DFT results

Mg2Ge2SeS2Te3 (Cm, No. 8) by r²SCAN (remark: doubtful: the cell and its end members may not have kept one structure) → Mg2Ge2Se3Te3–Mg2Ge2S3Te3 mixing energy (Cm endmembers as reference) 20.98 meV per atom